Computed values

AlN3Sc2 (space group I4/mmm, #139) (+2.25% uniaxial strain parallel to [001]) was studied in r2SCAN, where its theoretical band gap equals 0.72 eV.

Within ωB97X, Ba3STe2 (space group P-3m1) is found to have a theoretical band gap of 6.64 eV.

Al2B3N5 (space group R3m, #160) (ε_biax = -0.75% in the (0001) plane) was studied in DD-RSH-CAM, where its theoretical band gap equals 4.82 eV.

As4BeSiSnZn (space group I-4, #82) was studied in r²SCAN+D3(BJ), where its theoretical band gap equals 0.95 eV.

Within HSE06, AlAsGa2S3 (space group Cm, #8) is found to have a theoretical band gap of 1.76 eV.

Cl2Fr2I3NbSe (space group Cm, #8) was studied in DSH, where its theoretical band gap equals 2.83 eV.

LaLi2S3 (space group P-3m1, #164) was studied in HSE06, where its theoretical band gap equals 0.00 eV.

Zr2AuAs4 (space group P-4m2) (on the lattice of Zr2CuAs4) was studied in HSE06, where its theoretical band gap equals 0.00 eV.